compound	symmetry	case	theory	result
Sr5Si3F	I4/mcm, tetragonal	-	hybrid DFT (HSE06)	calculated energy gap for one spin direction 1.31 eV
K4CaNp3O12	Im-3m, cubic	-	r2SCAN+U	O 2p electron count per atom (filled states) 4.7; DOS-weighted average of E − E_VBM over occupied O 2p states -1.91 eV
CaRh6Zn5	Immm, orthorhombic	-	DFT (r2SCAN)	plasma frequency 4.90 eV; RMS Fermi velocity 5.07 ×10⁵ m/s; ρ_0 × λ 10.9 ×10⁻¹⁶ Ω m²; minimum plasma energy ħω_p 4.66 eV; maximum plasma energy ħω_p 5.10 eV; ρ_0λ along the best axis 10.1 ×10⁻¹⁶ Ω m²
YCoZn	C2/m, monoclinic	-	DFT (r2SCAN)	cell volume per atom 18.0 Å³/atom
CsKNaF3	P21/m, monoclinic	-	r2SCAN shifted to the HSE06 gap	optical absorption edge at 1 μm⁻¹ (direct transitions only) 7.85 eV; calculated excess of the optical onset over the energy gap 0.14 eV; optical absorption edge at 10 μm⁻¹ (direct transitions only) 8.75 eV; direct contribution to the absorption coefficient at 589 nm 0.00 per μm; η_max of an ideal 0.5 μm thick solar cell (direct transitions only) 0.0 %
CaSc3Rh4	R-3m, rhombohedral	-	DFT (r2SCAN)	plasma frequency 5.21 eV; RMS Fermi velocity 7.39 ×10⁵ m/s; ρ_0 × λ 14.3 ×10⁻¹⁶ Ω m²; minimum plasma energy ħω_p 5.13 eV; maximum plasma energy ħω_p 5.36 eV; ρ_0λ along the best axis 13.7 ×10⁻¹⁶ Ω m²
Sr3In2Bi3	Cmcm, orthorhombic	-	r2SCAN+rVV10	density of states at the Fermi level 0.21 per eV per atom
ZnSbO2Br	P21/m, monoclinic	Mössbauer signal from 121Sb nuclei	r2SCAN+rVV10	Sb isomer shift relative to InSb -5.77 mm/s; electric quadrupole interaction parameter eQV_zz for antimony 13.17 mm/s; principal EFG component V_zz at the Sb site -30.0 ×10²¹ V/m²; asymmetry parameter of the electric field gradient at Sb 0.32
Ca2PdSnO6	P21/c	-	DFT (r2SCAN)	energy above the convex hull 35 meV per atom; cohesive energy 4.92 eV per atom; theoretical density 5.60 g/cm³; formation energy with SOC -2.061 eV per atom
Na2Sr3ThS6	C2/m, monoclinic	-	r2SCAN+rVV10	hole effective mass along a 1.8 m_e; effective hole mass parallel to b 2.6 m_e; hole effective mass m_h* normal to the (001) plane 4.4 m_e
Sr3Au2Si4	C2/m, monoclinic	-	DFT (r2SCAN)	modulus of rigidity 39.8 GPa; elastic modulus 99.8 GPa; Poisson's coefficient ν 0.25; theoretical density 5.91 g/cm³; bulk modulus −V(∂P/∂V) 65.0 GPa; universal anisotropy index (5G_V/G_R + K_V/K_R − 6) 0.31
Ti4CoN2	Cmcm, orthorhombic	-	DFT (r2SCAN)	average Bader volume of Ti 9.8 Å^3; average Bader volume of Co 19.7 Å^3; average Bader volume of N 11.6 Å^3
C9H7BrO2	P1	-	r2SCAN+rVV10	energy separation between the two highest valence bands 0.01 eV
Ca2Ag3Au	Cm, monoclinic	-	DFT (r2SCAN)	B_0 61 GPa
C18H11N3O2	P1, triclinic	-	r2SCAN+rVV10	shortest C–H bond length 1.08 Å; shortest C–N bond length 1.15 Å; shortest O–N bond length 1.23 Å; shortest C–C distance 1.35 Å
Cs2SrAs2O6	R-3m, rhombohedral	-	DFT (r2SCAN)	calculated bandgap energy 4.12 eV